Compound  Symmetry  System  Theory  Result
Mo3SSe5  Cm  (001) plane strained biaxially by +0.75%  r2SCAN+D3(BJ)  directionally averaged hole effective mass (harmonic mean) 0.889 m₀; energy relative to the unstrained structure 0.700 meV per atom; average in-plane stress (σ_xx + σ_yy)/2 (tensile > 0) 0.899 GPa
K3AsP2  C2/c  -  DFT-PBEsol  average electron effective mass 1.50 m₀